Relaxed structures from a DFT study of an adlayer of Me-amd on Al/Ru-terminated RuAl(110)

They can include metastable forms and reference structures, such as a clean host or a free molecule. Learned potentials proposed many of the starting structures, and made any amorphous part.

A slab (Al56C24H54N12Ru56), relaxed in rev-vdW-DF2 with the first 56 atoms held:
202
Lattice="14.6617 0 0 -4.8872 12.0953 0 0 0 25" pbc="T T F"
Al 3.665 0 6
Al 10.996 0 6
Ru 1.222 0.864 6
Ru 8.553 0.864 6
Al 6.109 1.728 6
Al 13.44 1.728 6
Ru 3.665 2.592 6
Ru 10.996 2.592 6
Al 1.222 3.456 6
Al 8.553 3.456 6
Ru -1.222 4.32 6
Ru 6.109 4.32 6
Al 3.665 5.184 6
Al 10.996 5.184 6
Ru 1.222 6.048 6
Ru 8.553 6.048 6
Al -1.222 6.912 6
Al 6.109 6.912 6
Ru 3.665 7.776 6
Ru 10.996 7.776 6
Al 1.222 8.639 6
Al 8.553 8.639 6
Ru -1.222 9.503 6
Ru 6.109 9.503 6
Al -3.665 10.367 6
Al 3.665 10.367 6
Ru 1.222 11.231 6
Ru 8.553 11.231 6
Al 0 0 8.116
Al 7.331 0 8.116
Ru 4.887 0.864 8.116
Ru 12.218 0.864 8.116
Al 2.444 1.728 8.116
Al 9.774 1.728 8.116
Ru 0 2.592 8.116
Ru 7.331 2.592 8.116
Al 4.887 3.456 8.116
Al 12.218 3.456 8.116
Ru 2.444 4.32 8.116
Ru 9.774 4.32 8.116
Al 0 5.184 8.116
Al 7.331 5.184 8.116
Ru -2.444 6.048 8.116
Ru 4.887 6.048 8.116
Al 2.444 6.912 8.116
Al 9.774 6.912 8.116
Ru 0 7.776 8.116
Ru 7.331 7.776 8.116
Al -2.444 8.639 8.116
Al 4.887 8.639 8.116
Ru 2.444 9.503 8.116
Ru 9.774 9.503 8.116
Al 0 10.367 8.116
Al 7.331 10.367 8.116
Ru -2.444 11.231 8.116
Ru 4.887 11.231 8.116
Ru 1.212 0.872 10.201
Ru 8.538 0.888 10.179
Al 13.456 1.74 10.204
Ru 3.656 2.584 10.213
Ru 10.994 2.594 10.198
Ru -1.213 4.329 10.212
Ru 6.111 4.318 10.199
Al 3.648 5.171 10.205
Ru 1.232 6.041 10.202
Ru 8.568 6.024 10.178
Al -1.212 6.917 10.244
Al 6.13 6.923 10.201
Ru 11.012 7.805 10.239
Al 1.213 8.617 10.178
Al 8.518 8.601 10.194
Ru -1.221 9.504 10.239
Al -3.656 10.389 10.177
Al 3.699 10.405 10.193
Ru 1.206 11.201 10.239
Al -1.232 12.091 10.243
Al 6.088 12.083 10.201
Al 6.093 1.727 10.252
Al 1.222 3.456 10.278
Al 8.553 3.457 10.267
Al 11.012 5.185 10.253
Ru 3.695 7.811 10.257
Ru 6.109 9.503 10.292
Ru 8.524 11.196 10.257
Al 7.324 0.081 12.218
Ru 12.193 0.888 12.244
Al 9.764 1.731 12.238
Al 7.341 5.183 12.237
Ru 4.912 6.024 12.245
Al 9.78 6.831 12.22
Ru 2.46 9.507 12.194
Ru 9.758 9.5 12.194
Al 14.636 0.057 12.259
Al 2.424 1.728 12.271
Al 4.892 3.405 12.256
Al 12.213 3.506 12.251
Al 0.019 5.186 12.271
Al 2.469 6.854 12.26
Ru 4.837 0.82 12.358
Ru -2.393 6.092 12.357
Ru 7.392 7.724 12.415
Ru 0.076 7.754 12.381
Al -2.398 8.675 12.416
Al -0.045 10.334 12.419
Ru -2.52 11.254 12.378
Ru 4.826 11.283 12.413
Ru 0.004 2.628 12.469
Ru 7.362 2.631 12.456
Ru 2.437 4.284 12.475
Ru 9.745 4.283 12.46
Al 4.932 8.669 12.56
Al 7.285 10.338 12.561
N -2.512 7.725 14.204
H 10.174 8.436 14.245
N 0.067 11.301 14.201
H 2.04 10.588 14.257
N -2.239 11.29 14.448
H 12.48 0.146 14.502
N 0.16 2.946 14.541
N 7.503 2.943 14.531
N 9.608 3.97 14.539
H 4.624 6.768 14.505
N -0.206 7.731 14.451
N 7.528 7.866 14.516
N 4.498 8.839 14.49
N 7.718 10.17 14.491
N 4.689 11.144 14.512
N 2.265 3.971 14.551
H 5.637 2.02 14.728
H 12.861 2.255 14.717
H 4.236 4.634 14.705
H 11.551 4.721 14.711
H 10.278 0.995 14.839
H 6.836 5.916 14.84
H 1.79 8.124 14.834
H -4.234 10.899 14.839
C 10.914 7.989 14.947
C -1.397 7.561 14.985
C 1.301 11.045 14.95
C -1.049 11.476 14.979
H 8.552 0.791 15.139
C 1.21 3.461 15.2
C 8.545 3.474 15.191
H 8.558 6.131 15.157
C 4.467 7.593 15.233
C 7.729 9.006 15.168
C 4.486 10.005 15.166
C 7.749 11.417 15.232
C 9.533 0.301 15.258
H 1.173 0.434 15.33
C 7.573 6.614 15.264
C 0.967 7.569 15.299
C -3.412 11.464 15.294
C 6.384 2.511 15.366
C -0.982 2.572 15.372
C 3.418 4.34 15.373
C 10.744 4.371 15.367
H 1.266 6.504 15.356
H 10.449 7.081 15.36
H 1.765 11.957 15.355
H 3.505 7.398 15.735
H 8.71 11.613 15.734
H 11.073 8.721 15.757
H 1.138 10.323 15.769
H 5.9 3.365 15.872
H -1.338 3.419 15.985
H 3.766 3.493 15.99
H 11.12 3.533 15.981
H 3.207 5.196 16.041
H 5.271 7.521 15.984
H 6.944 11.491 15.981
H 13.912 1.735 16.058
H 10.492 5.202 16.055
H 6.696 1.8 16.155
H 9.749 0.185 16.334
H 7.347 6.731 16.338
H 0.816 7.956 16.324
H -3.259 11.097 16.326
C -1.548 7.175 16.439
C -0.903 11.9 16.423
H 4.977 0.223 16.618
H -2.533 6.738 16.635
H 3.236 0.57 16.675
C 1.162 3.462 16.718
C 8.49 3.501 16.707
H -0.784 6.436 16.723
C 8.01 9.006 16.658
C 4.204 10.006 16.656
H 8.748 8.236 16.921
H 3.466 10.777 16.917
H 3.811 9.04 16.99
H 8.401 9.973 16.991
H 0.978 2.448 17.107
H 8.537 2.48 17.12
H 7.541 3.938 17.051
H 0.328 4.088 17.075
H -1.428 8.044 17.109
H -1.052 11.054 17.117
H 2.077 3.839 17.177
H 9.301 4.078 17.155
H 7.099 8.796 17.244
H 5.114 10.215 17.243

A slab (Al56C24H54N12Ru56), relaxed in rev-vdW-DF2 with the first 56 atoms held:
202
Lattice="14.6617 0 0 -4.8872 12.0953 0 0 0 25" pbc="T T F"
Al 3.665 0 6
Al 10.996 0 6
Ru 1.222 0.864 6
Ru 8.553 0.864 6
Al 6.109 1.728 6
Al 13.44 1.728 6
Ru 3.665 2.592 6
Ru 10.996 2.592 6
Al 1.222 3.456 6
Al 8.553 3.456 6
Ru -1.222 4.32 6
Ru 6.109 4.32 6
Al 3.665 5.184 6
Al 10.996 5.184 6
Ru 1.222 6.048 6
Ru 8.553 6.048 6
Al -1.222 6.912 6
Al 6.109 6.912 6
Ru 3.665 7.776 6
Ru 10.996 7.776 6
Al 1.222 8.639 6
Al 8.553 8.639 6
Ru -1.222 9.503 6
Ru 6.109 9.503 6
Al -3.665 10.367 6
Al 3.665 10.367 6
Ru 1.222 11.231 6
Ru 8.553 11.231 6
Al 0 0 8.116
Al 7.331 0 8.116
Ru 4.887 0.864 8.116
Ru 12.218 0.864 8.116
Al 2.444 1.728 8.116
Al 9.774 1.728 8.116
Ru 0 2.592 8.116
Ru 7.331 2.592 8.116
Al 4.887 3.456 8.116
Al 12.218 3.456 8.116
Ru 2.444 4.32 8.116
Ru 9.774 4.32 8.116
Al 0 5.184 8.116
Al 7.331 5.184 8.116
Ru -2.444 6.048 8.116
Ru 4.887 6.048 8.116
Al 2.444 6.912 8.116
Al 9.774 6.912 8.116
Ru 0 7.776 8.116
Ru 7.331 7.776 8.116
Al -2.444 8.639 8.116
Al 4.887 8.639 8.116
Ru 2.444 9.503 8.116
Ru 9.774 9.503 8.116
Al 0 10.367 8.116
Al 7.331 10.367 8.116
Ru -2.444 11.231 8.116
Ru 4.887 11.231 8.116
Ru 1.212 0.872 10.202
Ru 8.538 0.888 10.179
Al 13.457 1.74 10.204
Ru 3.656 2.583 10.213
Ru 10.994 2.593 10.199
Ru -1.213 4.328 10.212
Ru 6.111 4.317 10.198
Al 3.649 5.171 10.204
Ru 1.232 6.04 10.201
Ru 8.568 6.024 10.179
Al -1.212 6.916 10.243
Al 6.13 6.923 10.202
Ru 11.012 7.805 10.239
Al 1.213 8.617 10.177
Al 8.518 8.601 10.194
Ru -1.222 9.503 10.239
Al -3.656 10.389 10.177
Al 3.7 10.405 10.193
Ru 1.206 11.201 10.239
Al -1.232 12.09 10.243
Al 6.088 12.083 10.201
Al 6.093 1.727 10.252
Al 1.222 3.456 10.278
Al 8.553 3.456 10.267
Al 11.012 5.184 10.253
Ru 3.695 7.811 10.257
Ru 6.109 9.503 10.292
Ru 8.524 11.196 10.257
Al 7.325 0.079 12.218
Ru 12.193 0.887 12.244
Al 9.764 1.73 12.238
Al 7.341 5.182 12.237
Ru 4.912 6.023 12.245
Al 9.781 6.83 12.221
Ru 2.461 9.507 12.194
Ru 9.759 9.499 12.194
Al 14.636 0.057 12.259
Al 2.424 1.728 12.272
Al 4.892 3.404 12.254
Al 12.214 3.505 12.253
Al 0.02 5.185 12.27
Al 2.47 6.854 12.26
Ru 4.837 0.819 12.357
Ru -2.393 6.091 12.358
Ru 7.393 7.723 12.415
Ru 0.077 7.753 12.379
Al -2.398 8.673 12.417
Al -0.044 10.333 12.418
Ru -2.52 11.253 12.379
Ru 4.826 11.282 12.413
Ru 0.005 2.629 12.47
Ru 7.36 2.63 12.455
Ru 2.438 4.285 12.473
Ru 9.743 4.281 12.461
Al 4.933 8.668 12.56
Al 7.286 10.337 12.56
N -2.509 7.717 14.203
H 10.178 8.43 14.249
N 0.068 11.293 14.202
H 2.043 10.58 14.253
N -0.203 7.725 14.45
N -2.238 11.284 14.45
H 12.463 0.142 14.502
N 7.497 2.937 14.531
N 0.165 2.952 14.543
N 2.269 3.979 14.549
N 9.602 3.965 14.54
H 4.619 6.764 14.505
N 7.531 7.864 14.515
N 4.501 8.837 14.491
N 7.72 10.169 14.489
N 4.691 11.141 14.513
H 5.634 2.009 14.726
H 12.888 2.202 14.721
H 4.256 4.591 14.705
H 11.546 4.714 14.713
H 10.276 0.995 14.838
H 6.837 5.916 14.841
H 1.793 8.119 14.834
H -4.233 10.894 14.839
C 10.918 7.98 14.948
C 1.303 11.035 14.949
C -1.394 7.551 14.983
C -1.047 11.465 14.981
H 8.552 0.785 15.146
C 1.209 3.479 15.2
C 8.539 3.468 15.191
H 8.56 6.129 15.156
C 4.468 7.591 15.233
C 7.734 9.004 15.167
C 4.49 10.002 15.167
C 7.748 11.415 15.23
C 9.535 0.299 15.259
H 1.177 0.426 15.338
H 1.271 6.496 15.348
C 7.576 6.613 15.264
C 0.971 7.561 15.297
C -3.41 11.456 15.296
C 6.381 2.5 15.365
C -0.973 2.567 15.374
C 3.426 4.333 15.372
C 10.738 4.363 15.369
H 10.453 7.071 15.359
H 1.768 11.946 15.356
H 3.507 7.4 15.739
H 8.712 11.622 15.723
H 11.079 8.709 15.761
H 1.142 10.31 15.765
H 5.896 3.351 15.875
H -1.367 3.421 15.951
H 3.744 3.49 16.012
H 11.114 3.522 15.979
H 3.235 5.209 16.019
H 5.275 7.515 15.98
H 6.95 11.482 15.988
H 13.942 1.763 16.091
H 10.489 5.191 16.06
H 6.696 1.786 16.151
H 9.756 0.183 16.334
H 7.352 6.731 16.338
H 0.819 7.942 16.324
H -3.257 11.083 16.326
C -1.543 7.154 16.434
C -0.899 11.879 16.428
H 4.981 0.201 16.625
H -2.528 6.718 16.629
H 3.24 0.547 16.686
C 1.16 3.499 16.717
C 8.484 3.494 16.707
H -0.78 6.412 16.711
C 8.02 9.007 16.656
C 4.21 10.003 16.657
H 8.751 8.229 16.919
H 3.47 10.772 16.918
H 3.82 9.036 16.992
H 8.424 9.971 16.983
H 1.134 2.474 17.124
H 8.535 2.473 17.12
H 7.533 3.927 17.051
H 0.241 3.994 17.067
H -1.42 8.018 17.111
H -1.047 11.028 17.116
H 2.007 4.018 17.166
H 9.293 4.074 17.155
H 7.109 8.81 17.246
H 5.12 10.216 17.242

A slab (Al56C28H63N14Ru56), relaxed in rev-vdW-DF2 with the first 56 atoms held:
217
Lattice="14.6617 0 0 -4.8872 12.0953 0 0 0 25" pbc="T T F"
Al 3.665 0 6
Al 10.996 0 6
Ru 1.222 0.864 6
Ru 8.553 0.864 6
Al 6.109 1.728 6
Al 13.44 1.728 6
Ru 3.665 2.592 6
Ru 10.996 2.592 6
Al 1.222 3.456 6
Al 8.553 3.456 6
Ru -1.222 4.32 6
Ru 6.109 4.32 6
Al 3.665 5.184 6
Al 10.996 5.184 6
Ru 1.222 6.048 6
Ru 8.553 6.048 6
Al -1.222 6.912 6
Al 6.109 6.912 6
Ru 3.665 7.776 6
Ru 10.996 7.776 6
Al 1.222 8.639 6
Al 8.553 8.639 6
Ru -1.222 9.503 6
Ru 6.109 9.503 6
Al -3.665 10.367 6
Al 3.665 10.367 6
Ru 1.222 11.231 6
Ru 8.553 11.231 6
Al 0 0 8.116
Al 7.331 0 8.116
Ru 4.887 0.864 8.116
Ru 12.218 0.864 8.116
Al 2.444 1.728 8.116
Al 9.774 1.728 8.116
Ru 0 2.592 8.116
Ru 7.331 2.592 8.116
Al 4.887 3.456 8.116
Al 12.218 3.456 8.116
Ru 2.444 4.32 8.116
Ru 9.774 4.32 8.116
Al 0 5.184 8.116
Al 7.331 5.184 8.116
Ru -2.444 6.048 8.116
Ru 4.887 6.048 8.116
Al 2.444 6.912 8.116
Al 9.774 6.912 8.116
Ru 0 7.776 8.116
Ru 7.331 7.776 8.116
Al -2.444 8.639 8.116
Al 4.887 8.639 8.116
Ru 2.444 9.503 8.116
Ru 9.774 9.503 8.116
Al 0 10.367 8.116
Al 7.331 10.367 8.116
Ru -2.444 11.231 8.116
Ru 4.887 11.231 8.116
Ru 1.247 0.863 10.182
Ru 8.546 0.86 10.185
Al 6.102 1.728 10.231
Al 13.482 1.743 10.194
Ru 3.662 2.594 10.207
Ru 11.001 2.589 10.177
Ru -1.224 4.32 10.181
Al 3.639 5.161 10.196
Al 10.952 5.164 10.17
Ru 8.504 6.033 10.207
Ru 1.223 6.053 10.18
Al -1.218 6.919 10.167
Al 6.124 6.943 10.2
Ru 11.003 7.776 10.234
Ru 6.107 9.518 10.239
Ru 8.553 11.222 10.235
Al 6.104 12.09 10.162
Al 1.228 3.456 10.282
Al 8.559 3.46 10.273
Ru 6.146 4.337 10.271
Ru 3.683 7.787 10.25
Al 8.554 8.65 10.274
Al 1.247 8.656 10.266
Ru -1.211 9.505 10.257
Al -3.661 10.352 10.272
Al 3.65 10.357 10.269
Ru 1.189 11.216 10.265
Al -1.216 12.089 10.253
Al 0.058 0.05 12.175
Ru 12.191 0.905 12.203
Al 9.748 1.777 12.224
Al 12.233 3.426 12.232
Al 4.823 3.51 12.233
Al -0.004 5.182 12.215
Ru 12.208 5.971 12.19
Ru 4.874 6.062 12.229
Al 2.397 6.89 12.232
Al 9.667 6.9 12.164
Al 2.501 12.055 12.217
Al 2.432 1.697 12.251
Ru -0.041 7.718 12.327
Al -2.459 8.586 12.34
Ru 4.969 11.311 12.348
Ru 4.91 0.968 12.43
Ru 7.286 2.483 12.399
Ru 9.842 4.328 12.439
Ru 7.298 7.822 12.438
Al 4.876 8.687 12.389
Al 7.409 10.4 12.357
Ru -2.44 11.193 12.441
Ru 0.005 2.608 12.458
Ru 2.374 4.325 12.521
Al 7.377 5.166 12.533
Ru 9.808 9.497 12.472
Al 0.024 10.393 12.455
Ru 2.445 9.495 12.56
H 10.836 6.551 14.05
N -3.474 8.62 14.15
H 13.989 0.232 14.243
N 8.607 10.289 14.195
H 3.75 7.059 14.319
N 3.97 9.094 14.275
N 0.94 9.884 14.302
N 4.963 1.598 14.446
H 5.306 5.138 14.413
N -0.147 7.837 14.395
N 5.174 11.068 14.408
H 11.5 0.461 14.544
N 7.258 1.926 14.451
N -0.013 2.912 14.548
N 9.625 4.511 14.543
N 7.35 4.883 14.505
H -1.459 6.23 14.52
N 7.366 8.358 14.477
N -2.387 10.625 14.503
H 1.735 11.788 14.498
H 9.339 2.016 14.631
H 12.753 2.056 14.643
N 1.86 4.313 14.617
H 2.875 1.778 14.707
H 11.699 4.477 14.739
H 3.792 3.266 14.801
C 10.731 7.383 14.779
H 5.88 7.015 14.886
C 9.165 11.442 14.899
H 3.538 5.468 14.957
C 3.517 7.909 14.984
C 0.439 8.83 15.032
C 8.079 9.334 15.009
C -2.965 9.551 15.005
C 4.545 10.082 15.026
H -1.005 12.075 14.973
C 6.123 1.743 15.12
C 3.81 2.21 15.081
C 6.06 4.773 15.142
H 9.668 7.419 15.075
H 2.432 7.893 15.141
C 1.48 10.945 15.141
C 8.471 1.679 15.207
C 0.897 3.612 15.234
C 8.478 4.69 15.199
C -0.705 6.723 15.154
H -4.443 11.312 15.175
C 6.03 11.919 15.227
C 13.517 2.428 15.337
H 8.569 0.599 15.382
H 5.807 3.731 15.355
C 10.813 4.293 15.358
H 0.071 5.97 15.366
C 6.639 7.559 15.436
C 2.699 5.086 15.526
C -1.787 11.512 15.477
H 11.345 7.084 15.638
H 10.863 3.244 15.708
H 2.393 10.638 15.663
H 6.718 11.319 15.834
H 8.588 11.708 15.795
H 2.35 0.12 15.89
H 10.373 0.482 15.923
H 13.069 3.234 15.94
H 7.301 6.845 15.942
H 4.026 7.721 15.942
H 0.755 11.287 15.89
H 13.787 1.61 16.026
H 2.151 5.939 15.968
H 5.924 5.347 16.073
H -1.182 7.028 16.101
H 3.807 2.14 16.184
H 8.497 2.192 16.182
H 10.875 4.948 16.246
H 6.151 8.168 16.212
H -1.333 10.977 16.326
H 3.111 4.5 16.365
C 0.602 8.819 16.539
C -3.047 9.347 16.504
C 8.28 9.38 16.511
C 4.482 10.093 16.541
C 6.147 1.588 16.636
C 8.477 4.73 16.715
C 0.858 3.624 16.756
H 10.829 8.641 16.776
H 1.603 9.162 16.826
H 9.124 10.012 16.79
H 6.927 0.872 16.93
H 8.464 8.367 16.899
H -2.103 8.957 16.915
H 3.741 9.395 16.943
H 4.223 11.104 16.895
H 5.194 1.207 17.018
H 0.466 7.815 16.952
H -0.107 9.496 17.043
H 5.448 9.848 17.006
H -3.251 10.297 17.018
H 7.463 4.692 17.127
H 8.948 5.664 17.071
H 7.398 9.76 17.05
H 6.368 2.535 17.157
H 0.089 2.971 17.168
H 1.824 3.287 17.163
H 9.053 3.904 17.154
H 0.687 4.638 17.153

A slab (Al56C28H63N14Ru56), relaxed in rev-vdW-DF2 with the first 56 atoms held:
217
Lattice="14.6617 0 0 -4.8872 12.0953 0 0 0 25" pbc="T T F"
Al 3.665 0 6
Al 10.996 0 6
Ru 1.222 0.864 6
Ru 8.553 0.864 6
Al 6.109 1.728 6
Al 13.44 1.728 6
Ru 3.665 2.592 6
Ru 10.996 2.592 6
Al 1.222 3.456 6
Al 8.553 3.456 6
Ru -1.222 4.32 6
Ru 6.109 4.32 6
Al 3.665 5.184 6
Al 10.996 5.184 6
Ru 1.222 6.048 6
Ru 8.553 6.048 6
Al -1.222 6.912 6
Al 6.109 6.912 6
Ru 3.665 7.776 6
Ru 10.996 7.776 6
Al 1.222 8.639 6
Al 8.553 8.639 6
Ru -1.222 9.503 6
Ru 6.109 9.503 6
Al -3.665 10.367 6
Al 3.665 10.367 6
Ru 1.222 11.231 6
Ru 8.553 11.231 6
Al 0 0 8.116
Al 7.331 0 8.116
Ru 4.887 0.864 8.116
Ru 12.218 0.864 8.116
Al 2.444 1.728 8.116
Al 9.774 1.728 8.116
Ru 0 2.592 8.116
Ru 7.331 2.592 8.116
Al 4.887 3.456 8.116
Al 12.218 3.456 8.116
Ru 2.444 4.32 8.116
Ru 9.774 4.32 8.116
Al 0 5.184 8.116
Al 7.331 5.184 8.116
Ru -2.444 6.048 8.116
Ru 4.887 6.048 8.116
Al 2.444 6.912 8.116
Al 9.774 6.912 8.116
Ru 0 7.776 8.116
Ru 7.331 7.776 8.116
Al -2.444 8.639 8.116
Al 4.887 8.639 8.116
Ru 2.444 9.503 8.116
Ru 9.774 9.503 8.116
Al 0 10.367 8.116
Al 7.331 10.367 8.116
Ru -2.444 11.231 8.116
Ru 4.887 11.231 8.116
Al 13.46 1.729 10.144
Al 3.646 5.182 10.143
Ru 8.531 0.888 10.191
Al 6.091 1.724 10.249
Ru 10.998 2.589 10.189
Al 8.555 3.457 10.249
Ru 6.108 4.321 10.189
Ru 8.574 6.024 10.19
Al -1.231 6.916 10.238
Al 6.159 6.936 10.231
Ru 10.988 7.782 10.186
Al 1.227 8.61 10.191
Al 8.512 8.61 10.187
Ru -1.222 9.504 10.183
Al -3.672 10.395 10.191
Al 3.706 10.397 10.187
Ru 1.231 11.223 10.186
Al -1.211 12.091 10.238
Al 6.058 12.07 10.231
Ru 1.266 0.898 10.28
Ru 3.628 2.553 10.26
Al 1.221 3.455 10.279
Ru -1.186 4.359 10.261
Al 11.012 5.186 10.25
Ru 1.178 6.013 10.279
Ru 3.716 7.792 10.258
Ru 6.109 9.503 10.315
Ru 8.501 11.215 10.258
Al 7.301 0.073 12.233
Ru 12.238 0.922 12.193
Al 9.786 1.735 12.231
Al 4.944 3.324 12.224
Al 12.158 3.587 12.224
Al 7.32 5.176 12.231
Ru 4.867 5.987 12.192
Al 9.803 6.836 12.232
Al 2.392 6.988 12.244
Al -2.48 8.709 12.223
Ru 9.707 9.426 12.221
Ru 2.51 9.58 12.221
Al 0.037 10.297 12.223
Al -4.837 12.018 12.243
Ru -0.153 2.517 12.324
Ru 2.594 4.394 12.324
Ru 4.822 0.757 12.417
Ru 7.374 2.65 12.436
Ru 9.729 4.26 12.447
Ru -2.379 6.154 12.414
Ru -0.037 7.752 12.373
Ru -2.406 11.254 12.371
Ru 7.374 7.673 12.497
Ru 4.843 11.332 12.497
Al 4.952 8.64 12.574
Al 7.266 10.364 12.575
Al 2.359 1.826 12.718
Al 0.083 5.085 12.723
H 12.202 1.34 14.176
H 4.876 5.584 14.184
N 4.901 0.062 14.44
N -0.751 2.6 14.363
N 3.179 4.311 14.365
N -2.465 6.857 14.434
N -0.426 7.954 14.425
N -2.021 11.054 14.422
N 7.425 3.132 14.502
N 9.67 3.766 14.524
N 4.915 8.516 14.548
N 7.304 10.485 14.549
H 6.785 0.911 14.643
H 10.307 6.017 14.632
N 6.934 7.395 14.568
H 9.064 9.399 14.557
H 3.15 9.597 14.556
N 5.284 11.604 14.567
H 13.718 0.534 14.746
H 8.696 0.975 14.69
N 2.33 2.199 14.683
H 5.38 2.73 14.714
H 11.712 4.19 14.702
N 0.102 4.708 14.689
H 8.392 5.907 14.694
H 1.591 8.263 14.674
H -4.036 10.723 14.655
C 13.139 1.465 14.808
C 3.941 5.449 14.815
H 3.356 6.376 14.754
H 1.095 0.582 15.043
H -3.061 9.31 14.973
H 0.631 9.694 14.954
H 1.332 6.328 15.054
C 10.928 6.753 15.141
C -1.5 7.528 15.089
H 10.382 7.716 15.119
C 0.661 8.609 15.124
C -3.107 10.396 15.123
C -0.949 11.478 15.089
C 6.159 0.187 15.163
C 2.901 3.297 15.187
C 8.551 3.42 15.176
C -0.47 3.61 15.188
C 5.888 7.902 15.222
C 6.332 11.1 15.223
H 1.819 11.32 15.181
C 6.2 3.166 15.296
C 10.9 3.778 15.313
C 3.809 9.084 15.285
C 8.409 9.917 15.287
C 9.329 0.391 15.36
C 7.778 6.513 15.362
C 1.658 1.318 15.619
H 11.169 2.76 15.632
H 5.946 4.204 15.557
C 0.771 5.587 15.628
H 12.745 1.551 15.832
H 4.333 5.364 15.84
H 3.223 8.32 15.828
H 8.999 10.681 15.824
H 9.926 1.097 15.962
H 7.178 5.827 15.983
H 8.456 7.065 16.042
H 8.098 9.154 16.019
H 4.119 9.85 16.014
H 3.78 11.936 16.058
H 6.044 0.529 16.206
H 6.267 2.602 16.24
H 10.834 4.403 16.218
H 11.022 6.444 16.195
H 0.711 8.411 16.208
H -3.17 10.615 16.202
H 2.343 0.783 16.292
H 0.94 1.859 16.253
H 1.492 5.046 16.259
H 0.085 6.117 16.303
C -1.682 7.762 16.581
C -0.767 11.227 16.579
C 3.215 3.308 16.67
C 8.52 3.337 16.694
C -0.782 3.591 16.672
C 5.796 7.76 16.73
C 6.422 11.251 16.73
H -2.601 8.327 16.786
H 0.171 10.692 16.778
H 3.927 2.498 16.901
H -1.501 4.393 16.909
H 11.682 0.156 17.008
H 8.071 2.388 17.022
H 13.469 2.644 17.032
H 3.637 4.249 17.033
H 5.393 6.772 17.014
H -0.855 8.313 17.032
H -1.576 10.64 17.015
H 4.182 0.085 17.128
H 9.511 3.405 17.145
H 7.903 4.146 17.119
H -1.779 6.802 17.114
H 6.781 7.846 17.206
H 5.137 8.516 17.168
H 7.103 10.516 17.17
H 5.44 11.139 17.208
H 2.309 3.104 17.258
H 0.124 3.8 17.259
